DFT results

AgTlTe (Pnma), (010)-oriented surface, 4.9-Å-thick slab by PBE (remark: doubtful: the cells may differ in a second way, such as a distortion that only some of them made, so their differences needn't come from the stated change) -> electron affinity 3.18 eV
SiCO4 (Cc) by rev-vdW-DF2 -> hole mass (harmonic mean over directions) 4.180 m_e
HfZrSe2Te2 (P2/m) by rev-vdW-DF2 -> lattice constant a 6.540 Å, lattice constant b 3.836 Å, lattice constant c 6.626 Å, density 6.829 g/cm³, mean distance to the nearest neighbour 2.749 Å, β of the conventional cell 92.47 °
HfSeS (P3m1), two-dimensional structure, N = 2 layers by LDA -> electron affinity 5.34 eV
AlAs, (110)-oriented surface, 4.1-Å-thick slab by RPBE (remark: doubtful: it includes the strain energy of another functional's geometry) -> surface energy 0.51 J/m²
Mn2Fe2Pt5Ni7 (P2) by r2SCAN -> density of states within about 0.4 eV of the Fermi level 0.541 states/eV per atom, spin polarisation near the Fermi level -37.01 %, largest spin moment on one atom 3.814 μB, energy of mixing from Fe4Pt5Ni7 and Mn4Pt5Ni7 in the Cmm2 structure -10.09 meV/atom
ilmenite-type ZnSnO3 (R-3), (0001) surface, 14.0 Å film by PBEsol -> ionization potential 6.94 eV
GeSb2Se4 (R3m), sheet, 1 layer by rev-vdW-DF2 (remark: doubtful) -> ionization potential 5.81 eV
Si5C (Imm2) by SCAN -> density of states within about 0.2 eV of the Fermi level 0.053 states/eV per atom
Sn2GeSiO8 (P2/m) by MACE-MPA-0 (machine-learned potential) -> volume 10.7 Å³ per atom
Ti4H5 (P-42m), neutral hydrogen-site vacancy (site 2 of 3), periodic cell with 36 atoms by PBE -> density of states within about 0.4 eV of the Fermi level 0.560 states/eV per atom
NaMgVO4 (Cmcm), neutral vanadium-site vacancy, periodic cell with 28 atoms by LDA+U (remark: doubtful: the cell, or its vacuum, may be too small for this result) -> net spin moment of the cell 0.998 μB, largest spin moment on one atom 0.483 μB
CsRbRe2N4F4 (C2) by PBEsol (remark: doubtful: the cell and its end members may not have kept one structure) -> energy of mixing from CsReN2F2 and RbReN2F2 in the C2/c structure 2.109 meV/atom
Si5C4Ge (I-4), neutral hydrogen at an interstitial site, 40-atom host supercell, chemical potentials taken from the elemental phases by PBEsol (remark: doubtful: it includes the strain energy of another functional's geometry) -> defect formation energy 1.54 eV
B19 TiPd, (100)-oriented surface, 11.5-Å-thick slab by optB86b-vdW (remark: doubtful: it includes the strain energy of another functional's geometry) -> surface energy 2.06 J/m²
Sb2S3 (Pnma), two-dimensional structure, 1L nanosheet by PBE0@PBE -> electron affinity 3.63 eV
Ca2CuO3 (Immm), (010)-oriented surface, 5.7-Å-thick slab by r2SCAN -> density of states within about 0.2 eV of the Fermi level 0.295 states/eV per atom
GaAl5N6 (P3m1), neutral oxygen at an interstitial site, periodic cell with 48 atoms by PBEsol -> largest shift of a host atom 0.551 Å
MgZnO2 (R-3m), neutral zinc-site vacancy, periodic cell with 28 atoms by r2SCAN -> mean outward shift of the defect site's first shell of neighbours 0.136 Å, largest shift of a host atom 0.139 Å
SnPt2S2Se4 (C2), two-dimensional structure, 1L nanosheet by rev-vdW-DF2 -> hole mass (harmonic mean over directions) 0.945 m_e
orthorhombic WTe2 by rVV10 (remark: doubtful: it includes the strain energy of another functional's geometry) -> energy of formation 0.05 eV per atom [observed: formation enthalpy -38 kJ/mol (single crystal, 298.15 K, fluorine combustion calorimetry)]
NiCuSi (F-43m), (110)-oriented surface, 9.5-Å-thick slab by r2SCAN -> work function 4.74 eV
MnCoPtNi (Pmm2), (110) surface, 6.4 Å film by PBEsol -> work function 5.03 eV
AuCuAl4 (I422) by PET-OMAD-S (machine-learned potential) (remark: without LO-TO splitting) -> top optical phonon 298 cm⁻¹
ferroelectric LiTaO3 (R3c), (11-20)-oriented surface, 10.3-Å-thick slab by PBEsol -> electron affinity 3.37 eV
NiCuAl (Imm2), (110)-oriented surface, 10.5-Å-thick slab by PBEsol -> work function 5.01 eV
CoCu (P-3m1), (10-10)-oriented surface, 8.6-Å-thick slab by LDA -> density of states within about 0.2 eV of the Fermi level 0.726 states/eV per atom, spin polarisation near the Fermi level -51.04 %, largest spin moment on one atom 1.648 μB
In2AlP3 (Imm2), (010)-oriented surface, 12.2-Å-thick slab by HSE06@PBE -> ionization potential 5.70 eV
SnSSe (P3m1), neutral tin-site vacancy (next to 3 S and 3 Se), periodic cell with 36 atoms by PBE+D3(BJ) -> mean outward shift of the defect site's first shell of neighbours -0.061 Å, largest shift of a host atom 0.375 Å
MgCdGa4O8 (F-43m) by MACE-MPA-0+D3(BJ) (machine-learned potential) -> energy of formation -2.10 eV per atom
VAsBr (P3m1), two-dimensional structure, 1L nanosheet by PBE+D3(BJ) -> net moment 0.33 μB per atom
Pt2Ni3Cu (P2/m), (001) surface, 18.7 Å film by LDA -> surface energy 1.98 J/m²